First-principles data

## interstitial H near the Al2O3/GaN(0001) interface, Al2O3 on N-face GaN(000-1), interface 2, 5.1 Å deep in the GaN, 1 N neighbours for q = +1, 3 Ga for q = -1
r2SCAN results
remark: one site in one model; the same calculation in HSE06 missed its lab check
effective correlation energy U (charge 0): -1.68 eV

## double-layer α-In2Se3 with an AbBcA lower layer (4-fold side down) and a BaCcB upper layer (4-fold side up), compressed along the stacking direction at 8 GPa, stacking written bottom first, anions in caps
optB86b-vdW results
remark: not checked against measurements; rough, as the gap is nearly or fully closed; a layer's own planes slip at some shifts, so it may keep its form only by symmetry; the stacking is a saddle in r2SCAN+rVV10 once the layers' own planes may shear
valence band maximum relative to the vacuum above: -4.658 eV
conduction band minimum relative to the vacuum above: -4.624 eV

## amorphous Ga-Zn oxide (Ga:Zn = 2:1), O atom (neighbours Ga at 1.83 Å (which has 5 O), Ga at 1.83 Å (3 O), Zn at 1.97 Å (3 O); 2.46 Å from the defect) at an O vacancy holding two H (charge +1; as two H on metals; the missing O was bonded to 2 Ga and 1 Zn; nearest metals Zn at 1.8 Å, Ga at 1.9 Å, Ga at 2.2 Å, Ga at 3.0 Å and Ga at 3.3 Å)
r2SCAN results
remark: a learned potential made the glass; the structure isn't a minimum in HSE06; this form is never the stable one in HSE06
isotropic ¹⁷O hyperfine coupling: -29.0 MHz
principal ¹⁷O hyperfine value (smallest in size): -19.8 MHz
principal ¹⁷O hyperfine value (middle in size): -20.4 MHz
principal ¹⁷O hyperfine value (largest in size): -46.8 MHz

## reaction SiI* + H* → HI* + Si* on Si-terminated TiSi(210) (axes b < c < a)
harmonic transition-state theory on rev-vdW-DF2 results
remark: this method missed its lab check on barriers; the saddle is only one stage's, and another may be higher; DFT didn't follow the whole path
log10 of the forward rate constant in s⁻¹ (200 °C, per site at unit coverages): -4.8
log10 of the forward rate constant in s⁻¹ (300 °C, per site at unit coverages): -1.7
log10 of the forward rate constant in s⁻¹ (400 °C, per site at unit coverages): 0.6
log10 of the backward rate constant in s⁻¹ (300 °C, per site at unit coverages): 6.0

## bare Ir(111), C atom (bonded to 3 H and N; one of 4 alike) of intact adsorbed SiMe2(NMe2)2, coverage 0.98 per nm²
r2SCAN on r2SCAN+rVV10 geometries results
Bader charge of C (ground state): 0.25 e
Bader charge of C (with the core hole, counting its charge): -0.81 e
adsorbate's gain of Bader electrons with the core hole (which overstates the charge transfer): 0.46
range of the initial-state C 1s shifts over the like atoms (highest less lowest): 0.07 eV

## V_N near the SiO2/Si3N4 interface, 5.0 Å inside amorphous Si3N4 from interface 2, site with 3 bonds to Si, EF set at EV of amorphous Si3N4, exchange with N2 molecules
HISS results
remark: one site in one model; not checked against measurements
formation energy (charge +1): 1.30 eV
formation energy (charge 0): 3.82 eV
formation energy (charge -1): 5.26 eV

## polar orthorhombic (Pca21) ZrO2 with Al on 12.5% of the cation sites and Ta on 12.5% of the cation sites, cell and ions relaxed to zero stress, single Zr24Al4Ta4O64 SQS cell
LDA results
remark: not checked against measurements
lattice constant a: 5.206 Å
lattice constant b: 4.936 Å
lattice constant c: 4.979 Å

## Hf adatom on a free-standing GaS monolayer containing a single top-layer S vacancy, adsorption site on approach from below
r2SCAN+rVV10 results
remark: this method missed its lab check
height above the sheet's mid-plane: -3.82 Å

## α-Al2O3 (No. 167), H–N complex (H(i)–N(O)), charge 0, atom: O with 4 Al at 1.84 to 2.02 Å, 2.7 Å from the defect
PBEsol ΔSCF on r2SCAN geometries results
remark: such values missed their lab check
core-level O 1s binding-energy shift (relative to the perfect crystal): -0.13 eV

## gas-phase reaction Hf(iBu)(NMe2)3 → HfH(NMe2)3 + Me2C=CH2
transition-state theory on PBE0-D3(BJ) results
remark: not checked against measurements
log10 of the high-pressure rate constant in s⁻¹ (200 °C): -1.6
log10 of the high-pressure rate constant in s⁻¹ (300 °C): 1.0
log10 of the high-pressure rate constant in s⁻¹ (400 °C): 2.8

## boron-doped HfO2, antipolar orthorhombic phase (Pbca), 6.25% of cation sites doped, 1.56% of oxygen sites vacant as compensation, cell and ions relaxed to zero stress, single Hf30B2O63 SQS cell
LDA results
remark: not checked against measurements
shortest edge of the pseudocubic cell: 4.981 Å
middle edge of the pseudocubic cell: 4.983 Å
longest edge of the pseudocubic cell: 5.159 Å

## bare Ru(0001), reaction Ru(cymene)(chd) → C16H21Ru* + H* (by C-H scission; Ru(cymene)(chd) = (1,3-cyclohexadiene)(p-cymene)ruthenium) at a full inhibitor layer of bis(dimethylamino)dimethylsilane (bound by SiMe2(NMe2)2 → SiC6H17N2* + ½ H2; 1.9 per nm²), 1.57 nm² cell, gas at 10 Pa
transition-state theory on rev-vdW-DF2//r2SCAN+rVV10 results
remark: not checked against measurements; an unconfirmed saddle; assumes that the H is carried off; the inhibitors move aside, over an unknown barrier; with estimated vibrations
log10 of the net rate per site in s⁻¹, ignoring competing reactions (150 °C): -19.3
log10 of the net rate per site in s⁻¹, ignoring competing reactions (250 °C): -16.2
log10 of the net rate per site in s⁻¹, ignoring competing reactions (350 °C): -14.0

## vacancy-compensated Ca-doped Pca2₁ HfO2, Ca on 3.12% of cation sites and vacancies on 1.56% of O sites, zero pressure, single Hf31CaO63 SQS realization, uniform (no nucleation or domain walls) switching through the tetragonal phase
r2SCAN+rVV10 results
remark: not checked against measurements
switching barrier: 65.6 meV per formula unit
energy of the reversed state relative to the start, with the dopants left in place: 17.1 meV per formula unit
spontaneous polarization (half the charge switched along c): 49.4 μC/cm²

## elementary step AlH2* + * → AlH* + H* on Cu(111)
r2SCAN+rVV10//rev-vdW-DF2 results
remark: the same calculation in rev-vdW-DF2 missed its lab check
activation barrier from the adsorbed reactant: 0.06 eV

## Σ21 (4-21)[11-2] symmetric tilt grain boundary in fluorite NiSi2
LAK + Landauer transport results
remark: the same calculation in r2SCAN missed its lab check on pure metals' clean boundaries
specific resistance: 3.79 fΩ m²
mean electron reflection probability: 66.5 %
Landauer conductance per area: 0.1753 ×10¹⁵ S/m²

## SiCl2/α-quartz SiO2(0001), geminal silanol density 9.7 nm⁻², non-dissociative adsorption, θ = 0.70 nm⁻²
rev-vdW-DF2//r2SCAN+rVV10 results
remark: the same calculation in r2SCAN+rVV10 missed its lab check
adsorption energy (negative if bound): -0.68 eV